monoclinic CdCuAgGeSe<sub>2</sub>S<sub>2</sub> in C2 by PBE0-1/3 => mixing enthalpy with respect to I-4 AgCuCdGeSe<sub>4</sub> and I-4 AgCuCdGeS<sub>4</sub> 5.965 meV atom⁻¹